Q: What does r2SCAN+U give for KTi2F7 (P2/m)?
A: The density is 3.34 g/cm³ and the formation energy ΔE_cp relative to the most competing phases is 3 meV per atom.

Task: estimate the DFT-PBE result for magnesium tantalate (No. 136).
Answer: density 7.60 g/cm³, formation energy ΔE_cp relative to the most competing phases -31 meV per atom and cohesive energy (E_coh) 6.92 eV atom⁻¹

Q: What does DFT (r2SCAN) give for BeV₂O₆ (No. 5)?
A: The density is 3.26 g/cm³, the formation energy ΔE_cp relative to the most competing phases is 25 meV per atom and the cohesive energy (E_coh) is 5.91 eV atom⁻¹.

Task: estimate the r2SCAN+U result for Na₂Mn₂Cl₇ (No. 12).
Answer: density 2.56 g/cm³ and formation energy ΔE_cp relative to the most competing phases 43 meV per atom

Q: What does r2SCAN+rVV10 give for Mn₅As₂Te₂ (No. 164)?
A: The density is 6.05 g/cm³, the formation energy ΔE_cp relative to the most competing phases is 1 meV per atom and the cohesive energy (E_coh) is 3.63 eV atom⁻¹.

Task: estimate the r2SCAN+D4 result for CuAu₃I₄ (No. 12).
Answer: density 7.55 g/cm³ and formation energy ΔE_cp relative to the most competing phases 39 meV per atom

Task: estimate the r2SCAN+rVV10 result for potassium hexafluorophosphate (No. 129).
Answer: density 2.69 g/cm³ and cohesive energy (E_coh) 4.25 eV atom⁻¹
Measurements on KPF6 (phase not stated) find a density of 2.55 g/cm³ (298 K).

Task: estimate the DFT (r2SCAN) result for Cu2MgS2 (C2).
Answer: density 3.82 g/cm³, formation energy ΔE_cp relative to the most competing phases 93 meV per atom and cohesive energy (E_coh) 3.79 eV atom⁻¹

Task: estimate the DFT-PBE result for Cu3Au-type VPt₃ (spin-unpolarized).
Answer: density 17.63 g/cm³, cohesive energy (E_coh) 5.89 eV atom⁻¹ and density of states at the Fermi level 2.22 per eV per atom

Task: estimate the r2SCAN+U result for Li₄V₂O₇ (No. 1).
Answer: density 2.66 g/cm³ and formation energy ΔE_cp relative to the most competing phases 30 meV per atom

Task: estimate the r2SCAN+D4 result for HAsOI2 (P-1).
Answer: density 4.17 g/cm³ and formation energy ΔE_cp relative to the most competing phases 61 meV per atom

Task: estimate the DFT-PBE result for iron(III) vanadate (No. 216).
Answer: density 2.03 g/cm³ and cohesive energy (E_coh) 5.72 eV atom⁻¹
As measured, FeVO4 (P-1) has a density of 3.68 g/cm³.

Task: estimate the DFT (r2SCAN) result for Ca₃Th₂Ti₂N₆ (No. 139).
Answer: density 5.33 g/cm³, formation energy ΔE_cp relative to the most competing phases 246 meV per atom, cohesive energy (E_coh) 5.69 eV atom⁻¹ and density of states at the Fermi level 0.28 per eV per atom

Q: What does DFT (r2SCAN) give for Ba₃TaAs₃Te (No. 182) (spin-unpolarized)?
A: The density is 5.85 g/cm³ and the cohesive energy (E_coh) is 4.39 eV atom⁻¹.

Task: estimate the DFT (r2SCAN) result for Cs₂RbSrBr₅ (No. 11).
Answer: density 3.76 g/cm³ and cohesive energy (E_coh) 3.30 eV atom⁻¹

Task: estimate the r2SCAN+rVV10 result for calcium nitride (No. 164).
Answer: density 2.91 g/cm³, formation energy ΔE_cp relative to the most competing phases 78 meV per atom and cohesive energy (E_coh) 4.17 eV atom⁻¹
Measurements on Ca3N2 (γ) find a density of 2.63 g/cm³ (X-ray).